Calculated properties

When Lu2HgS4 in Fd-3m is calculated with r2SCAN+rVV10, the density is 6.72 g/cm³, the energy relative to competing phases is -3 meV/atom and the cohesive energy per atom is 4.91 eV atom⁻¹.
When LiPd2Pb in Fm-3m, no. 225 is calculated with r2SCAN, the density is 10.66 g/cm³, the cohesive energy per atom is 3.58 eV atom⁻¹ and the N(EF) is 0.40 per eV per atom.
We ran r2SCAN on CaSb2O6 in R3 (no spin) and found that its density is 4.82 g/cm³ and its cohesive energy per atom is 4.69 eV atom⁻¹.
When La3C2N2 in I4/mmm is calculated with r2SCAN+rVV10, the density is 6.05 g/cm³, the energy relative to competing phases is 162 meV/atom, the cohesive energy per atom is 6.27 eV atom⁻¹ and the N(EF) is 0.37 per eV per atom.
We ran r2SCAN on Nd3AlTi3O12 in P1, no. 1 and found that its density is 5.88 g/cm³ and its energy relative to competing phases is 50 meV/atom.
We ran PBEsol on LiTi2Ru3Si3 in Amm2 and found that its density is 6.70 g/cm³ and its N(EF) is 0.38 per eV per atom.
When BiTaBr6 in P-6m2, no. 187 is calculated with optB86b-vdW, the density is 4.03 g/cm³, the energy relative to competing phases is 287 meV/atom and the N(EF) is 0.32 per eV per atom.
When KAlTe2 in I4/mcm, no. 140 is calculated with r2SCAN+rVV10, the density is 4.19 g/cm³, the energy relative to competing phases is -84 meV/atom and the cohesive energy per atom is 3.36 eV atom⁻¹.
We ran r2SCAN+D4 on PtTe in R-3m, no. 166 and found that its density is 11.63 g/cm³ and its N(EF) is 0.444 per eV per atom.
We ran r2SCAN+rVV10 on ThIrSn3 in I4mm, no. 107 and found that its density is 10.58 g/cm³, its energy relative to competing phases is 173 meV/atom, its cohesive energy per atom is 5.30 eV atom⁻¹ and its N(EF) is 0.38 per eV per atom.
We ran vdW-DF3-opt2 on Ca2CdBr6 in P-31m, no. 162 and found that its density is 4.04 g/cm³.
When Pb3Mg4TiO12 in Pbca is calculated with r2SCAN+rVV10, the density is 6.68 g/cm³, the energy relative to competing phases is 52 meV/atom and the cohesive energy per atom is 4.94 eV atom⁻¹.
We ran r2SCAN+D4 on 1T-Nb2CS2 in P-3m1, no. 164 and found that its density is 5.37 g/cm³ and its N(EF) is 0.29 per eV per atom.
When RbAuF6 in R-3 is calculated with r2SCAN, the density is 5.20 g/cm³, the energy relative to competing phases is -187 meV/atom and the cohesive energy per atom is 2.89 eV atom⁻¹.
We ran r2SCAN on Ta4NbC5 in I4/m, no. 87 and found that its density is 13.07 g/cm³, its energy relative to competing phases is 7 meV/atom, its cohesive energy per atom is 8.31 eV atom⁻¹ and its N(EF) is 0.31 per eV per atom.
When HgFe12O13Cl12 in P-1, no. 2 is calculated with r2SCAN+U+rVV10, the density is 3.51 g/cm³ and the energy relative to competing phases is 36 meV/atom.